DFT results

Task: estimate the r2SCAN meta-GGA result for a neutral Co self-interstitial (Co(i)) in In2CoSc3 [P4/mmm, #123] (24-atom cell, from the pure elements).
Answer: formation energy 1.70 eV

Task: estimate the PET-OMat-S (machine-learned potential) result for a neutral Ti monovacancy (VTi) in Nb2TiZrN4 [P3m1, #156] (32-atom cell, from the pure elements).
Answer: formation energy 3.52 eV

Task: estimate the r2SCAN meta-GGA result for a neutral Te-on-Zn antisite defect (TeZn) (next to 1 Se and 3 Te) in Zn2SeTe [R3m, #160] (28-atom cell, from the pure elements).
Answer: formation energy 3.42 eV

Task: estimate the PET-MAD-S 1.6 (machine-learned potential) result for a neutral Cu vacancy in Pt3Cu2 [R-3m] (35-atom cell, Cu-rich).
Answer: formation energy 1.25 eV

Q: What does r2SCAN+D3(BJ)-ATM give for a neutral O monovacancy (VO) in Sn4Cu3CaO12 [Im-3, #204] (40-atom cell, from the pure elements)?
A: The formation energy is 4.27 eV.

Task: estimate the SevenNet-0 (machine-learned potential) result for neutral H in an interstitial position (H(i)) in Zn3SSe2 [P3m1, #156] (36-atom cell, from the pure elements).
Answer: formation energy 1.08 eV

Task: estimate the DFT (PBEsol) result for a neutral Rb self-interstitial (Rb(i)) in RbCs3Br4 [I4/mmm, #139] (32-atom cell, from the pure elements).
Answer: formation energy 1.64 eV

Task: estimate the DFT (PBEsol) result for a neutral P monovacancy (VP) in In4N2PAs [P-42m, #111] (32-atom cell, from the pure elements).
Answer: formation energy 0.31 eV